First-principles data

- ZrCu2Ni2Ga (Imm2), -0.5% biaxial strain in the (001) plane: r2SCAN (remark: without LO-TO splitting) top optical phonon 370 cm-1
- V₆IrAl (Pm3̄): PET-OMat-S (machine-learned potential) (remark: without LO-TO splitting) top optical phonon 357 cm-1
- Sr₃Mg₂Cu₂As₄ (P3̄m1): PET-OMat-S (machine-learned potential) (remark: without LO-TO splitting) top optical phonon 278 cm-1
- CrZnSn2O6 (R3): r2SCAN (remark: without LO-TO splitting) top optical phonon 544 cm-1